DFT results

r²SCAN+rVV10 gives trigonal CaMg5Bi4 [P-3m1, trigonal] an electrons per atom (filled shells, Bi 6s) of 1.8, a band centre from the valence band top (filled shells, Bi 6s) of -10.88 eV, an electrons per atom (filled shells, Bi 6p) of 4.9 and a band centre from the valence band top (filled shells, Bi 6p) of -2.32 eV.